DFT results

trigonal NaDyF4 in P3, temperature: 300 by r2SCAN → phonon thermal conductivity along the c axis at room temperature from r2SCAN Boltzmann transport calculations 2.46 W m-1 K-1
orthorhombic LaBO3, temperature: 300 by r2SCAN → phonon thermal conductivity along the c axis at room temperature from r2SCAN Boltzmann transport calculations 4.34 W m-1 K-1